Relaxed structures from a DFT study of a Ga vacancy near the interface of Al2O3 on As-terminated In0.5Ga0.5As(001)

They can include metastable forms and reference structures, such as a clean host or a free molecule. Learned potentials proposed many of the starting structures, and made any amorphous part.

A periodic cell (Al58As56Ga23H4In24O81, net moment 1 μB), relaxed in r2SCAN:
246
Lattice="11.849 0 0 0 11.7451 0 -0.5169 -0.4714 31.2563" pbc="T T T"
As 0.94 0.734 0.234
As 7.937 2.064 0.239
As 4.132 4.697 0.205
As 8.119 7.732 0.261
As 10.639 4.821 0.404
H 5.235 5.725 0.403
As 0.661 6.489 0.498
As 3.484 9.364 0.644
As 9.6 9.694 0.648
In 11.796 2.746 1.583
In 5.805 8.723 1.564
Ga 2.656 11.471 1.63
In 5.721 2.933 1.697
Ga 8.52 0.001 1.756
Ga 2.611 5.694 1.905
Ga 9.003 5.928 1.87
In 11.689 8.6 1.897
As 4.108 1.301 3.034
As 10.069 1.384 3.13
As 7.386 4.412 3.129
As 4.165 7.19 3.179
As 7.254 10.171 3.228
As 1.411 4.105 3.315
As 1.385 10.13 3.318
As 10.13 7.277 3.526
Ga 8.684 2.831 4.614
Ga 2.837 2.711 4.705
In 5.71 5.72 4.699
Ga 2.8 8.633 4.691
In 11.583 11.627 4.691
In 5.659 11.663 4.667
In 11.713 5.638 4.799
Ga 8.652 8.749 4.788
As 7.309 1.367 6.118
As 1.411 1.288 6.152
As 4.154 4.212 6.17
As 10.027 4.222 6.192
As 1.441 7.186 6.186
As 7.278 7.224 6.173
As 4.124 10.143 6.151
As 10.032 10.186 6.218
Ga 8.682 -0.071 7.634
Ga 2.753 5.67 7.639
Ga 8.66 5.743 7.622
In 11.657 8.664 7.642
In -0.12 2.821 7.67
In 5.701 2.752 7.695
In 5.711 8.699 7.664
Ga 2.765 11.579 7.653
As 4.027 1.335 9.147
As 10.088 1.337 9.091
As 7.303 4.282 9.103
As 4.113 7.174 9.066
As 10.037 7.196 9.092
As 1.391 10.131 9.122
As 7.326 10.192 9.089
As 1.528 4.189 9.161
Ga 8.723 2.822 10.518
In 11.664 5.654 10.509
Ga 2.76 8.619 10.547
In 5.703 -0.104 10.586
In -0.104 -0.042 10.631
In 5.689 5.747 10.579
Ga 8.702 8.726 10.577
As 1.598 1.54 11.837
As 7.349 1.406 12.005
As 10.09 4.202 12.038
As 1.335 7.174 12
As 7.314 7.234 12.012
As 4.166 10.053 11.993
As 10.093 10.202 12.029
As 4.149 4.335 12.166
Ga 2.752 -0.111 13.241
Ga 8.673 5.706 13.391
Ga 8.76 -0.007 13.467
In -0.093 2.729 13.502
Ga 2.618 5.708 13.52
In -0.202 8.675 13.502
In 5.796 2.827 13.574
In 5.751 8.652 13.591
As 4.124 1.234 14.778
As 1.426 10.274 14.796
As 4.008 7.134 14.943
As 9.962 7.149 14.868
As 7.416 10.282 14.881
As 10.15 1.354 15.104
As 1.36 4.234 15.129
As 7.329 4.431 15.052
Ga 8.779 8.79 16.307
Ga 2.843 8.89 16.27
In 5.626 -0.193 16.361
Ga 2.783 2.529 16.393
Ga 8.721 2.932 16.441
In 11.519 5.783 16.47
In -0.097 -0.224 16.597
In 5.521 5.723 16.576
As 0.753 7.981 17.483
As 6.583 7.98 17.506
H 8.435 0.324 17.72
As 7.336 1.37 17.745
As 2.114 0.593 17.778
As 4.559 3.513 17.751
As 10.639 9.473 17.915
As 4.67 9.615 17.866
As 9.986 4.516 18.24
H 1.084 7.7 18.937
Al 3.006 3.964 19.431
O 9.609 -0.235 19.737
O 1.405 4.676 19.745
O 6.879 5.902 19.818
Al -0.168 3.759 19.854
Al 6.919 7.851 19.901
O -0.002 1.972 19.961
Al 8.634 5.715 19.966
Al 1.575 1.067 20.076
Al 7.469 1.754 20.174
O 6.942 9.623 20.182
O 4.516 0.368 20.31
O 8.774 7.491 20.394
Al 10.405 1.059 20.493
O 9.136 2.343 20.516
Al 8.333 10.677 20.509
O 3.821 5.173 20.553
Al 5.623 10.832 20.605
Al 4.502 1.983 20.749
O 2.743 2.513 20.652
O 6.105 2.807 20.699
O 7.126 0.178 20.934
Al 5.476 5.755 20.87
Al 2.13 5.852 21.034
O 5.455 7.522 21.08
O 1.145 -0.107 21.281
O 2.635 7.53 21.402
O 11.146 3.877 21.583
O 8.742 4.966 21.598
O 0.386 6.402 21.594
Al 9.849 8.253 21.651
O -0.302 8.905 21.837
O 9.13 9.879 21.873
Al 9.339 3.332 22.011
Al 4.146 8.327 22.003
O 4.737 10.045 22.004
O 10.502 0.746 22.274
O 6.241 5.139 22.401
Al 1.083 7.863 22.384
Al 0.658 10.413 22.366
O 4.419 2.667 22.49
Al 6.184 3.337 22.454
O 1.988 4.773 22.494
O 7.8 2.561 22.643
Al 0.186 4.999 22.622
Al 2.713 3.204 22.725
Al 7.927 5.908 22.915
O 9.294 7.17 22.982
O 1.938 9.406 23.03
Al 9.742 10.861 23.209
Al 11.416 1.849 23.332
O 1.243 2.426 23.3
Al 4.799 10.983 23.568
O 5.895 0.751 23.738
O 10.106 3.007 23.67
O 4.108 7.723 23.709
O 11.415 10.735 23.815
O 8.476 0.029 24.005
Al 7.476 1.486 24.009
O 3.537 0.518 24.109
O 1.238 7.303 24.084
O 7.096 7.07 24.218
O 6.119 3.154 24.307
O -0.401 5.175 24.312
Al 4.638 1.945 24.424
O 8.316 4.861 24.38
O 6.14 10.012 24.362
O 9.065 9.444 24.525
O 3.226 3.299 24.607
Al 8.818 7.722 24.617
Al 2.588 8.571 24.557
Al 5.4 7.187 24.775
O 3.773 9.971 24.843
Al 9.961 4.299 24.897
O -0.03 1.401 25.011
Al 7.722 10.451 24.953
Al 6.684 4.626 25.105
Al 1.531 2.391 25.202
O 5.122 5.482 25.26
Al 0.825 6.082 25.314
Al -0.127 -0.288 25.396
Al 3.025 -0.297 25.664
O 7.902 1.663 25.805
Al 3.609 4.613 25.799
O 2.484 5.898 25.932
O 1.36 10.737 25.933
O 9.578 6.966 25.953
Al 5.325 9.849 25.983
O 0.983 3.684 26.234
O 2.461 1.301 26.277
O 4.945 1.966 26.253
O 5.334 8.09 26.309
O 2.246 8.434 26.318
O 9.863 3.455 26.444
O 10.323 0.031 26.48
Al 9.534 1.662 26.594
O 7.116 10.255 26.59
Al 6.559 2.322 26.762
O 6.822 4.087 26.751
O 0.307 6.702 26.9
O 4.417 11.106 26.876
Al 10.597 7.54 27.238
O 11.154 9.24 27.263
Al 1.147 9.548 27.339
O 3.518 3.85 27.444
Al 3.505 2.03 27.529
Al 2.155 6.974 27.47
Al 1.106 3.649 27.973
Al 5.215 7.612 28.042
Al 10.632 10.814 27.989
O 3.843 6.518 28.243
Al 9.697 3.701 28.298
Al 6.761 4.838 28.347
Al 7.696 10.012 28.255
O 9.384 1.925 28.366
O 6.902 2.015 28.427
O 6.597 6.574 28.421
O 8.409 8.457 28.37
O 0.472 11.121 28.376
O 1.855 2.124 28.615
Al 4.755 11.211 28.642
O 11.357 4.096 28.682
O 1.689 5.285 28.696
O 1.781 8.435 28.66
O 9.055 11.107 28.719
O 8.469 4.905 28.759
O 10.349 6.749 28.831
O 4.709 9.148 28.782
O 4.457 1.331 28.895
Al 3.623 4.882 28.972
O 6.55 11.164 29.009
Al 8.446 6.851 29.093
Al 8.005 0.8 29.205
O 5.427 4.09 29.215
O 2.981 11.028 29.188
Al -0.079 5.724 29.346
Al 1.558 0.451 29.35
Al 3.067 9.264 29.584
Al 5.671 2.346 29.701
H 9.511 9.429 30.476

A periodic cell (Al58As56Ga23H4In24O81, net moment 1 μB), relaxed in r2SCAN:
246
Lattice="11.849 0 0 0 11.7451 0 -0.5169 -0.4714 31.2563" pbc="T T T"
As 0.936 0.745 0.228
As 7.941 2.072 0.236
As 4.135 4.71 0.201
As 8.121 7.742 0.257
As 10.65 4.844 0.403
H 5.239 5.739 0.392
As 0.674 6.508 0.492
As 3.475 9.375 0.643
As 9.605 9.706 0.642
In 11.804 2.765 1.572
In 5.802 8.728 1.553
Ga 2.654 11.486 1.623
Ga 8.526 0.011 1.748
In 5.727 2.949 1.686
Ga 2.62 5.713 1.901
Ga 9.009 5.947 1.865
In 11.699 8.619 1.885
As 4.112 1.318 3.023
As 10.083 1.396 3.117
As 7.394 4.429 3.116
As 4.182 7.197 3.171
As 7.256 10.181 3.216
As 1.418 4.121 3.309
As 1.389 10.148 3.311
As 10.138 7.299 3.519
Ga 8.696 2.846 4.599
In 5.663 -0.069 4.654
Ga 2.851 2.731 4.7
In 5.722 5.731 4.696
Ga 2.808 8.646 4.678
In 11.586 11.638 4.688
In 11.72 5.657 4.792
Ga 8.654 8.765 4.785
As 1.423 1.298 6.141
As 7.33 1.369 6.092
As 4.139 10.152 6.14
As 4.181 4.222 6.16
As 10.034 4.238 6.181
As 1.449 7.205 6.173
As 7.287 7.236 6.172
As 10.036 10.197 6.221
Ga 8.689 -0.056 7.644
Ga 2.757 5.679 7.622
Ga 8.664 5.747 7.632
In 11.672 8.679 7.648
In 5.718 2.736 7.681
In -0.109 2.838 7.665
In 5.713 8.706 7.671
Ga 2.786 11.603 7.655
As 10.103 1.349 9.091
As 4.063 1.354 9.13
As 1.556 4.198 9.139
As 7.305 4.28 9.097
As 4.12 7.174 9.063
As 10.053 7.196 9.093
As 1.405 10.149 9.122
As 7.326 10.201 9.092
Ga 8.728 2.828 10.522
In -0.174 5.639 10.537
Ga 2.769 8.627 10.547
In 5.695 -0.096 10.621
In 5.673 5.727 10.588
Ga 8.703 8.722 10.602
In -0.087 -0.022 10.653
As 1.624 1.579 11.817
As 7.361 1.404 12.012
As 1.349 7.169 12.001
As 7.306 7.218 12.01
As 4.149 10.066 12.008
As 10.104 10.203 12.025
As 10.103 4.182 12.053
As 4.12 4.294 12.143
Ga 2.686 -0.096 13.257
Ga 8.671 5.694 13.404
Ga 8.763 -0.02 13.487
In -0.081 2.66 13.518
Ga 2.617 5.683 13.53
In -0.207 8.665 13.509
In 5.779 2.816 13.576
In 5.737 8.645 13.594
As 4.116 1.216 14.78
As 1.428 10.243 14.816
As 4.008 7.114 14.947
As 9.962 7.14 14.872
As 7.411 10.264 14.883
As 10.146 1.336 15.13
As 1.348 4.21 15.132
As 7.324 4.408 15.052
Ga 8.775 8.776 16.318
Ga 2.837 8.863 16.287
In 5.614 -0.211 16.365
Ga 2.785 2.517 16.399
Ga 8.712 2.913 16.454
In 11.514 5.767 16.475
In 5.521 5.705 16.581
In -0.101 11.492 16.615
As 0.745 7.956 17.506
As 6.578 7.965 17.511
H 8.42 0.308 17.725
As 2.112 0.58 17.783
As 7.32 1.353 17.753
As 4.559 3.498 17.763
As 10.634 9.447 17.938
As 4.666 9.595 17.874
As 9.976 4.504 18.242
H 1.065 7.66 18.959
Al 3.001 3.961 19.433
O 9.606 -0.24 19.736
O 1.4 4.672 19.744
O 6.874 5.897 19.821
Al -0.173 3.753 19.854
Al 6.916 7.847 19.904
O -0.005 1.966 19.961
Al 8.629 5.709 19.966
Al 1.571 1.061 20.079
Al 7.466 1.747 20.178
O 6.939 9.62 20.181
O 4.519 0.367 20.308
O 8.769 7.485 20.397
Al 10.401 1.054 20.493
O 9.132 2.337 20.517
Al 8.331 10.673 20.51
O 3.816 5.171 20.553
Al 5.623 10.83 20.61
Al 4.502 1.983 20.742
O 2.738 2.51 20.657
O 6.106 2.806 20.699
O 7.126 0.173 20.943
Al 5.471 5.752 20.872
Al 2.125 5.851 21.034
O 5.453 7.52 21.083
O 1.144 -0.11 21.285
O 2.632 7.528 21.403
O 11.142 3.873 21.582
O 8.739 4.962 21.598
O 0.382 6.4 21.594
Al 9.848 8.249 21.65
O -0.305 8.902 21.841
O 9.129 9.874 21.874
Al 9.335 3.328 22.01
Al 4.142 8.326 22.003
O 4.733 10.044 22.005
O 10.499 0.742 22.274
O 6.238 5.137 22.402
Al 1.08 7.859 22.387
Al 0.655 10.409 22.368
O 4.418 2.664 22.487
Al 6.182 3.335 22.454
O 1.983 4.769 22.492
O 7.797 2.558 22.644
Al 0.182 4.996 22.62
Al 2.71 3.198 22.715
Al 7.925 5.906 22.913
O 9.293 7.166 22.982
O 1.935 9.403 23.033
Al 9.739 10.856 23.211
Al 11.413 1.846 23.331
O 1.241 2.423 23.297
Al 4.796 10.981 23.569
O 5.892 0.749 23.741
O 10.102 3.003 23.669
O 4.106 7.723 23.71
O 11.413 10.735 23.817
O 8.474 0.025 24.005
Al 7.475 1.482 24.008
O 3.534 0.518 24.106
O 1.237 7.297 24.086
O 7.095 7.069 24.218
O 6.115 3.154 24.307
O 11.444 5.173 24.309
Al 4.635 1.946 24.422
O 8.314 4.86 24.378
O 6.137 10.008 24.36
O 9.062 9.441 24.524
O 3.224 3.299 24.603
Al 8.816 7.719 24.616
Al 2.586 8.568 24.558
Al 5.399 7.188 24.774
O 3.77 9.971 24.843
Al 9.958 4.298 24.893
O -0.033 1.405 25.012
Al 7.718 10.448 24.952
Al 6.682 4.627 25.1
Al 1.53 2.395 25.197
O 5.121 5.483 25.259
Al 0.826 6.071 25.314
Al -0.128 -0.285 25.396
Al 3.022 -0.295 25.662
O 7.901 1.663 25.802
Al 3.609 4.613 25.795
O 2.488 5.902 25.932
O 1.359 10.74 25.934
O 9.575 6.964 25.954
Al 5.321 9.85 25.981
O 0.984 3.695 26.226
O 2.458 1.305 26.273
O 4.941 1.968 26.252
O 5.333 8.091 26.309
O 2.243 8.437 26.318
O 9.863 3.455 26.441
O 10.319 0.032 26.478
Al 9.532 1.663 26.592
O 7.112 10.257 26.589
O 6.822 4.089 26.748
Al 6.557 2.325 26.757
O 0.307 6.698 26.899
O 4.416 11.11 26.873
Al 10.599 7.539 27.233
O 11.152 9.24 27.26
Al 1.145 9.551 27.339
O 3.516 3.853 27.44
Al 3.503 2.033 27.526
Al 2.155 6.977 27.468
Al 1.106 3.655 27.967
Al 5.214 7.615 28.042
Al 10.627 10.813 27.985
O 3.842 6.523 28.244
Al 9.696 3.704 28.293
Al 6.76 4.841 28.343
Al 7.691 10.016 28.253
O 9.382 1.928 28.364
O 6.9 2.018 28.423
O 6.596 6.576 28.42
O 8.403 8.462 28.371
O 0.466 11.122 28.374
O 1.852 2.128 28.607
Al 4.752 11.214 28.639
O 11.356 4.1 28.676
O 1.689 5.287 28.694
O 1.778 8.437 28.66
O 9.051 11.11 28.716
O 8.469 4.907 28.756
O 10.347 6.753 28.828
O 4.707 9.153 28.779
O 4.453 1.334 28.893
Al 3.623 4.886 28.967
O 6.547 11.169 29.008
Al 8.445 6.855 29.088
Al 8.004 0.804 29.201
O 5.426 4.093 29.211
O 2.976 11.032 29.178
Al 1.553 0.457 29.343
Al -0.08 5.728 29.341
Al 3.063 9.27 29.582
Al 5.669 2.349 29.695
H 9.505 9.442 30.468

A periodic cell (Al58As56Ga23H4In24O81, charge +1), relaxed in r2SCAN:
246
Lattice="11.849 0 0 0 11.7451 0 -0.5169 -0.4714 31.2563" pbc="T T T"
As 0.904 0.787 0.234
As 7.931 2.108 0.25
As 4.131 4.778 0.236
As 8.102 7.8 0.271
As 10.662 4.938 0.433
H 5.243 5.8 0.409
As 0.679 6.61 0.527
As 3.44 9.425 0.668
As 9.588 9.76 0.662
In 11.787 2.82 1.564
In 5.78 8.793 1.558
Ga 2.636 11.555 1.62
In 5.702 3.007 1.698
Ga 8.519 0.068 1.767
Ga 2.613 5.796 1.921
Ga 8.998 6.026 1.879
In 11.692 8.725 1.937
As 4.085 1.376 3.054
As 10.078 1.459 3.143
As 7.391 4.469 3.117
As 4.167 7.279 3.204
As 7.237 10.242 3.223
As 1.413 4.172 3.301
As 1.372 10.297 3.367
As 10.135 7.362 3.537
Ga 8.68 2.89 4.61
In 5.647 -0.015 4.66
Ga 2.79 2.771 4.712
In 5.728 5.794 4.667
Ga 2.801 8.775 4.661
In 11.604 0.072 4.804
In 11.671 5.649 4.764
Ga 8.648 8.836 4.769
As 7.301 1.415 6.117
As 1.393 7.287 6.096
As 7.262 7.315 6.148
As 4.192 4.224 6.172
As 10.008 4.264 6.199
As 4.089 10.266 6.187
As 10.042 10.255 6.207
As 1.355 1.563 6.36
Ga 3.076 6.055 7.269
Ga 8.695 -0.021 7.617
Ga 8.662 5.832 7.552
In 11.627 8.717 7.642
In 5.723 8.799 7.637
Ga 2.699 -0.057 7.675
In 5.78 2.826 7.723
In -0.119 3.242 7.976
As 10.122 1.394 9.044
As 7.403 4.306 9.103
As 4.177 7.191 9.079
As 10.066 7.177 9.069
As 1.418 10.132 9.111
As 7.376 10.202 9.088
As 4.184 1.298 9.206
In -0.16 5.32 10.099
In 11.65 -0.121 10.525
As 2.728 2.839 10.529
Ga 8.752 2.767 10.541
Ga 2.72 8.555 10.535
Ga 8.719 8.671 10.538
In 5.729 5.668 10.56
In 5.8 11.537 10.681
As 1.307 6.902 11.76
As 1.474 1.312 12.026
As 7.416 1.344 12.035
As 10.145 4.186 11.972
As 7.323 7.178 11.989
As 4.195 9.938 11.973
As 10.115 10.118 12.019
As 4.192 4.121 12.092
In -0.156 8.473 13.349
Ga 2.865 11.469 13.322
Ga 2.636 5.591 13.413
Ga 8.709 5.653 13.353
Ga 8.805 -0.089 13.486
In 5.876 2.727 13.621
In -0.162 2.777 13.58
In 5.781 8.569 13.602
As 1.408 10.11 14.713
As 4.16 1.168 14.796
As 9.997 7.079 14.825
As 4.005 7.022 14.856
As 7.431 10.221 14.88
As 7.371 4.379 15.036
As 10.156 1.287 15.121
As 1.403 4.193 15.125
Ga 2.858 8.779 16.2
Ga 8.801 8.713 16.279
Ga 2.787 2.449 16.401
In 5.647 11.476 16.388
Ga 8.727 2.883 16.471
In 5.518 5.659 16.536
In 11.531 5.731 16.464
In -0.076 11.41 16.549
As 0.767 7.918 17.466
As 6.589 7.906 17.474
As 2.118 0.483 17.732
As 4.56 3.481 17.716
H 8.441 0.287 17.751
As 7.331 1.323 17.77
As 4.647 9.509 17.807
As 10.647 9.398 17.893
As 9.99 4.48 18.237
H 1.105 7.633 18.916
Al 3.018 3.937 19.413
O 9.639 -0.267 19.73
O 1.414 4.654 19.737
O 6.879 5.884 19.813
O 0.004 1.948 19.927
Al -0.154 3.734 19.854
Al 6.918 7.833 19.885
Al 1.572 1.027 20.024
Al 8.634 5.698 19.963
O 6.947 9.614 20.15
Al 7.463 1.732 20.207
O 4.562 0.323 20.3
O 8.776 7.475 20.385
Al 10.415 1.04 20.488
O 9.136 2.319 20.517
O 2.76 2.445 20.515
O 3.825 5.15 20.536
Al 8.358 10.651 20.495
O 6.079 2.767 20.71
Al 5.671 10.82 20.67
Al 4.479 1.932 20.762
Al 5.474 5.743 20.863
O 7.168 0.15 20.976
Al 2.137 5.83 21.024
O 5.458 7.513 21.072
O 1.143 -0.128 21.253
O 2.644 7.507 21.402
O 11.156 3.848 21.583
O 8.745 4.951 21.594
O 0.39 6.384 21.585
Al 9.853 8.229 21.65
O -0.299 8.886 21.83
O 9.133 9.854 21.871
Al 9.336 3.314 22.009
Al 4.149 8.311 22.01
O 4.757 10.027 22.031
O 10.51 0.74 22.272
O 6.234 5.123 22.392
Al 1.09 7.849 22.375
Al 0.659 10.4 22.352
O 4.373 2.655 22.486
Al 6.16 3.322 22.456
O 1.99 4.766 22.496
O 7.787 2.553 22.639
Al 0.183 4.988 22.62
Al 2.72 3.235 22.849
Al 7.92 5.891 22.912
O 9.287 7.152 22.981
O 1.945 9.398 23.02
Al 9.737 10.838 23.209
Al 11.412 1.845 23.337
O 1.244 2.425 23.338
Al 4.794 10.972 23.593
O 5.89 0.749 23.735
O 10.099 3.001 23.672
O 4.107 7.716 23.719
O 11.414 10.719 23.808
O 8.479 0.015 24.009
Al 7.48 1.471 24.004
O 3.538 0.512 24.135
O 1.236 7.301 24.08
O 7.089 7.058 24.22
O 6.094 3.156 24.306
O -0.401 5.168 24.312
O 8.305 4.849 24.38
O 6.139 10.014 24.385
Al 4.642 1.931 24.454
O 9.06 9.429 24.526
Al 8.81 7.707 24.617
Al 2.582 8.567 24.559
O 3.23 3.302 24.65
Al 5.398 7.188 24.79
Al 9.955 4.298 24.896
O 3.768 9.963 24.858
O -0.054 1.385 25.021
Al 7.727 10.444 24.971
Al 6.674 4.622 25.109
Al 1.498 2.369 25.247
O 5.116 5.485 25.279
Al 0.811 6.095 25.314
Al -0.145 -0.309 25.395
Al 3.017 -0.307 25.685
O 7.897 1.663 25.799
Al 3.61 4.623 25.834
O 2.462 5.887 25.945
O 1.348 10.732 25.94
O 9.568 6.953 25.957
Al 5.326 9.847 26.003
O 2.454 1.29 26.302
O 4.942 1.959 26.274
O 0.958 3.663 26.269
O 5.334 8.089 26.328
O 2.232 8.427 26.322
O 9.856 3.454 26.444
O 10.304 0.016 26.482
Al 9.532 1.656 26.591
O 7.117 10.258 26.608
Al 6.56 2.319 26.767
O 6.814 4.085 26.759
O 0.293 6.704 26.902
O 4.413 11.1 26.893
Al 10.582 7.536 27.246
O 11.142 9.236 27.268
Al 1.134 9.542 27.344
O 3.514 3.851 27.467
Al 2.135 6.972 27.48
Al 3.497 2.031 27.551
Al 1.084 3.65 28.003
Al 10.62 10.809 27.995
Al 5.2 7.613 28.061
Al 9.683 3.703 28.288
O 3.827 6.517 28.25
Al 7.689 10.013 28.273
O 9.377 1.925 28.364
O 6.9 2.011 28.433
Al 6.748 4.837 28.358
O 6.583 6.574 28.446
O 8.404 8.457 28.378
O 0.457 11.119 28.387
O 1.85 2.13 28.634
O 11.335 4.094 28.713
O 1.668 5.284 28.723
O 1.769 8.437 28.668
O 9.049 11.108 28.737
Al 4.746 11.21 28.66
O 8.457 4.901 28.772
O 10.335 6.748 28.842
O 4.692 9.147 28.807
O 4.451 1.331 28.915
Al 3.608 4.888 28.99
O 6.543 11.164 29.03
Al 8.435 6.853 29.103
Al 8.004 0.802 29.214
O 5.418 4.087 29.234
O 2.965 11.038 29.193
Al 1.541 0.457 29.353
Al -0.106 5.722 29.386
Al 3.043 9.277 29.597
Al 5.673 2.345 29.703
H 9.504 9.49 30.492

A periodic cell (Al58As56Ga23H4In24O81, charge +1), relaxed in r2SCAN:
246
Lattice="11.849 0 0 0 11.7451 0 -0.5169 -0.4714 31.2563" pbc="T T T"
As 4.124 4.665 0.21
As 0.921 0.667 0.251
As 7.937 2.032 0.256
As 8.117 7.692 0.275
As 10.612 4.761 0.414
H 5.222 5.694 0.431
As 0.634 6.426 0.502
As 3.473 9.318 0.656
As 9.596 9.657 0.663
In 11.762 2.681 1.594
In 5.805 8.688 1.561
In 5.707 2.891 1.687
Ga 2.647 11.422 1.656
Ga 8.504 11.703 1.761
Ga 2.589 5.639 1.905
Ga 8.99 5.876 1.887
In 11.688 8.55 1.89
As 4.101 1.257 3.038
As 7.356 4.368 3.143
As 10.021 1.346 3.161
As 4.143 7.147 3.171
As 7.232 10.136 3.241
As 1.393 4.04 3.311
As 1.37 10.074 3.335
As 10.122 7.239 3.528
Ga 2.812 2.647 4.704
Ga 8.614 2.779 4.657
In 5.689 5.672 4.712
Ga 2.79 8.569 4.706
In 5.646 11.632 4.684
In 11.563 11.582 4.683
In 11.698 5.578 4.78
Ga 8.631 8.705 4.781
As 1.388 1.233 6.159
As 7.206 1.358 6.21
As 4.116 4.16 6.176
As 9.989 4.196 6.18
As 1.42 7.109 6.191
As 7.26 7.181 6.173
As 4.115 10.092 6.152
As 9.999 10.157 6.201
Ga 8.664 -0.096 7.623
In 11.682 2.776 7.642
Ga 8.626 5.691 7.637
In 11.6 8.592 7.588
Ga 2.691 11.449 7.638
Ga 2.767 5.623 7.664
In 5.712 8.658 7.674
In 5.585 2.769 7.829
As 10.09 1.285 9.082
As 1.435 4.17 9.144
As 4.142 7.116 9.073
As 10.014 7.16 9.085
As 1.342 10.01 9.079
As 7.347 10.157 9.07
As 7.277 4.268 9.153
As 3.882 1.152 9.278
Ga 8.7 2.747 10.496
In -0.162 5.701 10.52
Ga 2.765 8.566 10.509
In 0.066 0.014 10.587
Ga 8.766 8.767 10.566
In 5.766 11.563 10.592
In 5.688 5.726 10.697
As 2.159 1.65 11.187
As 4.011 4.171 11.929
As 4.213 9.978 11.948
As 7.31 1.431 12.017
As 10.034 4.249 11.963
As 1.363 7.183 12.009
As 7.356 7.283 11.985
As 10.182 10.291 11.983
Ga 2.879 -0.042 13.063
Ga 8.76 0.012 13.417
Ga 2.785 5.687 13.394
Ga 8.664 5.765 13.412
In 5.762 2.995 13.508
In -0.163 8.726 13.485
In 5.8 8.644 13.613
In 11.422 3.104 13.833
As 4.155 1.299 14.691
As 1.471 10.402 14.658
As 4.001 7.174 14.903
As 10.009 7.188 14.852
As 7.45 10.308 14.858
As 1.47 4.304 15.119
As 7.334 4.475 15.055
As 10.076 1.343 15.157
Ga 2.883 8.99 16.163
In 5.645 -0.145 16.304
Ga 8.802 8.816 16.301
Ga 2.817 2.506 16.373
Ga 8.684 2.997 16.502
In 11.568 5.845 16.485
In -0.032 -0.193 16.55
In 5.513 5.787 16.558
As 0.807 8.072 17.406
As 6.594 8.026 17.495
H 8.41 0.367 17.725
As 4.558 3.572 17.705
As 2.156 0.585 17.767
As 7.306 1.409 17.765
As 4.675 9.673 17.808
As 10.677 9.528 17.872
As 10.018 4.555 18.238
H 1.199 7.828 18.85
Al 3.024 3.97 19.424
O 9.613 -0.226 19.726
O 1.42 4.682 19.746
O 6.89 5.92 19.809
O 0.007 1.976 19.941
Al -0.15 3.765 19.86
Al 6.924 7.867 19.896
Al 8.645 5.735 19.97
Al 1.586 1.071 20.061
Al 7.465 1.772 20.202
O 6.944 9.639 20.183
O 4.526 0.36 20.322
O 8.785 7.51 20.389
Al 10.411 1.068 20.484
O 9.141 2.356 20.509
Al 8.342 10.688 20.508
O 2.761 2.506 20.6
O 3.834 5.174 20.552
Al 5.644 10.845 20.643
O 6.082 2.81 20.709
Al 4.491 1.967 20.786
Al 5.486 5.764 20.864
O 7.142 0.189 20.953
Al 2.142 5.852 21.037
O 5.46 7.533 21.073
O 1.154 -0.103 21.266
O 2.643 7.531 21.404
O 11.158 3.875 21.587
O 8.749 4.976 21.597
O 0.394 6.403 21.595
Al 9.855 8.26 21.657
O -0.294 8.908 21.833
O 9.139 9.886 21.87
Al 9.344 3.339 22.01
Al 4.152 8.328 22.01
O 4.748 10.045 22.021
O 10.509 0.757 22.266
O 6.245 5.146 22.397
Al 1.09 7.867 22.383
Al 0.669 10.418 22.357
O 4.402 2.668 22.508
Al 6.177 3.347 22.461
O 1.995 4.781 22.504
O 7.797 2.567 22.632
Al 0.19 5.005 22.628
Al 2.719 3.229 22.794
Al 7.93 5.911 22.921
O 9.296 7.175 22.983
O 1.947 9.41 23.028
Al 9.748 10.867 23.206
Al 11.417 1.854 23.336
O 1.248 2.429 23.321
Al 4.803 10.982 23.584
O 5.898 0.755 23.733
O 10.105 3.011 23.672
O 4.113 7.721 23.715
O 11.423 10.741 23.806
O 8.484 0.034 24.005
Al 7.481 1.489 24.004
O 3.543 0.515 24.127
O 1.239 7.311 24.087
O 7.1 7.073 24.223
O 6.12 3.157 24.31
O -0.395 5.175 24.32
Al 4.646 1.939 24.439
O 8.317 4.861 24.385
O 6.147 10.022 24.377
O 9.072 9.448 24.525
O 3.23 3.3 24.634
Al 8.821 7.727 24.621
Al 2.591 8.573 24.561
Al 5.405 7.186 24.783
Al 9.964 4.301 24.903
O 3.778 9.966 24.854
O -0.04 1.396 25.017
Al 7.732 10.457 24.963
Al 6.688 4.624 25.117
Al 1.521 2.378 25.228
O 5.126 5.481 25.275
Al 0.823 6.097 25.318
Al -0.128 -0.297 25.395
Al 3.027 -0.306 25.678
O 7.905 1.659 25.805
Al 3.615 4.614 25.822
O 2.478 5.888 25.941
O 1.359 10.728 25.936
O 9.581 6.967 25.956
Al 5.334 9.846 25.995
O 2.461 1.29 26.295
O 4.951 1.955 26.264
O 0.978 3.662 26.263
O 5.341 8.087 26.32
O 2.248 8.426 26.324
O 9.864 3.451 26.448
O 10.325 0.02 26.485
Al 9.541 1.655 26.592
O 7.128 10.251 26.601
Al 6.566 2.312 26.771
O 6.823 4.077 26.761
O 0.306 6.697 26.915
O 4.416 11.093 26.895
Al 10.594 7.537 27.248
O 11.156 9.234 27.274
Al 1.148 9.539 27.344
Al 3.51 2.018 27.542
O 3.524 3.839 27.459
Al 2.159 6.967 27.476
Al 1.106 3.63 27.996
Al 5.219 7.601 28.05
Al 10.638 10.809 27.996
O 3.846 6.507 28.249
Al 9.698 3.69 28.301
Al 7.704 10.001 28.265
O 9.387 1.913 28.367
O 6.907 2.007 28.439
Al 6.762 4.826 28.358
O 6.6 6.562 28.431
O 8.412 8.445 28.386
O 0.481 11.112 28.384
O 1.86 2.107 28.641
O 11.355 4.084 28.699
O 1.692 5.273 28.709
O 1.784 8.425 28.667
O 9.063 11.095 28.734
Al 4.76 11.197 28.659
O 8.472 4.893 28.768
O 10.349 6.739 28.839
O 4.714 9.133 28.8
O 4.461 1.317 28.906
Al 3.625 4.872 28.981
O 6.557 11.153 29.019
Al 8.447 6.835 29.096
Al 8.011 0.787 29.208
O 5.431 4.08 29.233
O 2.991 11.013 29.223
Al -0.072 5.718 29.337
Al 1.564 0.432 29.369
Al 3.071 9.244 29.595
Al 5.673 2.334 29.708
H 9.488 9.401 30.488
